Simulation summary

HSE06 predicts that Ag2CdO2 in P4_12_12, tetragonal has a V/N of 17 Å^3/atom.
PBE gives Ce2Fe9Al8 in R-3m, rhombohedral a V/N of 15 Å^3/atom.
r2SCAN gives Na2MoTcO6 in P-1, triclinic a V/N of 11 Å^3/atom.
r2SCAN gives UNpWB6 in Pbam a V/N of 11 Å^3/atom.
r²SCAN+U predicts that MgMnCl4 in Fdd2, orthorhombic has a V/N of 22 Å^3/atom.
r2SCAN predicts that NaCu(CN)2 in C2/m, monoclinic has a V/N of 16 Å^3/atom.
PBE0 gives BaSiO3 in Cmc21 a V/N of 16 Å^3/atom.
r2SCAN predicts that CsTmO2 in R-3m, rhombohedral has a V/N of 18 Å^3/atom.
r2SCAN gives Fe6ZnGa in R-3m, rhombohedral a V/N of 12 Å^3/atom.
r²SCAN+rVV10 gives CaAlGeH in P3m1 a V/N of 18 Å^3/atom.
r²SCAN+rVV10 predicts that KNbCl6 in P-4n2, tetragonal has a V/N of 29 Å^3/atom.
r²SCAN+U predicts that SrCo(TeO3)2 in P21/c has a V/N of 15 Å^3/atom.
r²SCAN+D4 predicts that BiBrCl2 in P2_1/c, monoclinic has a V/N of 28 Å^3/atom.
r²SCAN+rVV10 predicts that CsCu2GaSe3 in Ama2 has a V/N of 24 Å^3/atom.
r2SCAN gives Sc2Ti2As3 in I2_13, cubic a V/N of 18 Å^3/atom.
r²SCAN+D4 gives BiHgO2I in Pbcn, orthorhombic a V/N of 22 Å^3/atom.